Calculated properties

With r2SCAN meta-GGA, we obtain for Sr2ZnO2Br2 (C2/m) a mean bond length between the Zn site and its 2 nearest neighbours of 1.791 angstrom.